First-principles data

formula  case  method  remark  energy of removal at the most favourable site found, using surface ligands where any are needed [eV]
ZrN(100) slab, initially bare, with H surface coverage of 2.4 atoms per square nanometre  removal of one surface atom as ZrH(g), surface area of 0.84 nm² per cell  r2SCAN+rVV10  not checked against measurements; an upper bound  8.50